According to DFT-r2SCAN, LaMg4Sc (space group #8) has a ħω_p of 3.02 eV, a vF,rms of 3.66 ×10⁵ m/s, a ρ0 × λ of 21.5 ×10⁻¹⁶ Ω m², a minimum unscreened plasma frequency of 1.92 eV, a plasma frequency along the direction where it is highest of 3.84 eV and a product of resistivity and electron mean free path along the most favourable axis of 13.5 ×10⁻¹⁶ Ω m².
At the DFT-r2SCAN level, B2LaOsRh (space group #22) shows a ħω_p of 2.89 eV, a vF,rms of 4.48 ×10⁵ m/s, a ρ0 × λ of 27.4 ×10⁻¹⁶ Ω m², a minimum unscreened plasma frequency of 2.49 eV, a plasma frequency along the direction where it is highest of 3.44 eV and a product of resistivity and electron mean free path along the most favourable axis of 19.2 ×10⁻¹⁶ Ω m².
According to r2SCAN+U, AsCoIrO6 (space group #163) has a ħω_p of 1.16 eV, a vF,rms of 2.10 ×10⁵ m/s, a ρ0 × λ of 82.6 ×10⁻¹⁶ Ω m², a minimum unscreened plasma frequency of 0.47 eV, a plasma frequency along the direction where it is highest of 1.39 eV and a product of resistivity and electron mean free path along the most favourable axis of 59.5 ×10⁻¹⁶ Ω m².
According to DFT-r2SCAN, Ag3Au5 (space group #25) has a ħω_p of 7.81 eV, a vF,rms of 12.5 ×10⁵ m/s, a ρ0 × λ of 10.5 ×10⁻¹⁶ Ω m², a minimum unscreened plasma frequency of 7.41 eV, a plasma frequency along the direction where it is highest of 8.34 eV and a product of resistivity and electron mean free path along the most favourable axis of 9.45 ×10⁻¹⁶ Ω m².
At the DFT-r2SCAN level, MnFeSi2 (space group P4/mmm) shows a ħω_p of 5.11 eV, a vF,rms of 5.06 ×10⁵ m/s, a ρ0 × λ of 10.0 ×10⁻¹⁶ Ω m², a minimum unscreened plasma frequency of 4.93 eV, a plasma frequency along the direction where it is highest of 5.20 eV and a product of resistivity and electron mean free path along the most favourable axis of 9.66 ×10⁻¹⁶ Ω m².
According to DFT-r2SCAN, AlB4Ti (space group #71) has a ħω_p of 5.24 eV, a vF,rms of 6.61 ×10⁵ m/s, a ρ0 × λ of 12.4 ×10⁻¹⁶ Ω m², a minimum unscreened plasma frequency of 3.81 eV, a plasma frequency along the direction where it is highest of 5.92 eV and a product of resistivity and electron mean free path along the most favourable axis of 10.2 ×10⁻¹⁶ Ω m².
According to DFT-r2SCAN, AgCa3Zn2 (space group #123) has a ħω_p of 5.74 eV, a vF,rms of 6.73 ×10⁵ m/s, a ρ0 × λ of 11.1 ×10⁻¹⁶ Ω m², a minimum unscreened plasma frequency of 5.68 eV, a plasma frequency along the direction where it is highest of 5.78 eV and a product of resistivity and electron mean free path along the most favourable axis of 10.9 ×10⁻¹⁶ Ω m².
According to DFT-r2SCAN, FeGaRh4Zn2 (space group #123) has a ħω_p of 4.97 eV, a vF,rms of 6.17 ×10⁵ m/s, a ρ0 × λ of 13.5 ×10⁻¹⁶ Ω m², a minimum unscreened plasma frequency of 4.78 eV, a plasma frequency along the direction where it is highest of 5.06 eV and a product of resistivity and electron mean free path along the most favourable axis of 13.2 ×10⁻¹⁶ Ω m².
According to DFT-r2SCAN, ScFeIn2 (space group Cmcm) has a ħω_p of 3.57 eV, a vF,rms of 4.25 ×10⁵ m/s, a ρ0 × λ of 18.3 ×10⁻¹⁶ Ω m², a minimum unscreened plasma frequency of 3.26 eV, a plasma frequency along the direction where it is highest of 3.79 eV and a product of resistivity and electron mean free path along the most favourable axis of 16.1 ×10⁻¹⁶ Ω m².
At the DFT-r2SCAN level, In3Sn3Y2 (space group #47) shows a ħω_p of 6.36 eV, a vF,rms of 9.45 ×10⁵ m/s, a ρ0 × λ of 12.3 ×10⁻¹⁶ Ω m², a minimum unscreened plasma frequency of 6.33 eV, a plasma frequency along the direction where it is highest of 6.40 eV and a product of resistivity and electron mean free path along the most favourable axis of 12.2 ×10⁻¹⁶ Ω m².
At the DFT-r2SCAN level, Ge6Mn4Y (space group #121) shows a ħω_p of 1.07 eV, a vF,rms of 1.79 ×10⁵ m/s and a ρ0 × λ of 87.3 ×10⁻¹⁶ Ω m².
According to DFT-r2SCAN, C3Nb2Sb3Zr4 (space group #15) has a ħω_p of 3.39 eV, a vF,rms of 3.96 ×10⁵ m/s, a ρ0 × λ of 18.4 ×10⁻¹⁶ Ω m², a minimum unscreened plasma frequency of 3.07 eV, a plasma frequency along the direction where it is highest of 3.65 eV and a product of resistivity and electron mean free path along the most favourable axis of 15.6 ×10⁻¹⁶ Ω m².
According to DFT-r2SCAN, CaAu2Ge (space group Cmcm) has a ħω_p of 3.70 eV, a vF,rms of 5.69 ×10⁵ m/s, a ρ0 × λ of 21.8 ×10⁻¹⁶ Ω m², a minimum unscreened plasma frequency of 3.14 eV, a plasma frequency along the direction where it is highest of 4.15 eV and a product of resistivity and electron mean free path along the most favourable axis of 17.6 ×10⁻¹⁶ Ω m².
At the r2SCAN+rVV10 level, ZnAlSb2 (space group I-42d) shows a ħω_p of 4.17 eV, a vF,rms of 5.74 ×10⁵ m/s, a ρ0 × λ of 18.0 ×10⁻¹⁶ Ω m², a minimum unscreened plasma frequency of 4.07 eV, a plasma frequency along the direction where it is highest of 4.37 eV and a product of resistivity and electron mean free path along the most favourable axis of 16.8 ×10⁻¹⁶ Ω m².
At the DFT-r2SCAN level, CuNiZr (space group #107) shows a ħω_p of 4.33 eV, a vF,rms of 5.01 ×10⁵ m/s, a ρ0 × λ of 13.7 ×10⁻¹⁶ Ω m², a minimum unscreened plasma frequency of 3.79 eV, a plasma frequency along the direction where it is highest of 4.57 eV and a product of resistivity and electron mean free path along the most favourable axis of 12.5 ×10⁻¹⁶ Ω m².
According to DFT-r2SCAN, Ca8GaMg2 (space group #12) has a ħω_p of 2.45 eV, a vF,rms of 2.94 ×10⁵ m/s, a ρ0 × λ of 26.8 ×10⁻¹⁶ Ω m², a minimum unscreened plasma frequency of 2.21 eV, a plasma frequency along the direction where it is highest of 2.75 eV and a product of resistivity and electron mean free path along the most favourable axis of 21.4 ×10⁻¹⁶ Ω m².